Nb2MoSi3Ge3 (C2) / r2SCAN+SOC / density of electronic states g(E) within roughly 0.2 eV on either side of the Fermi level 0.298 states/eV per atom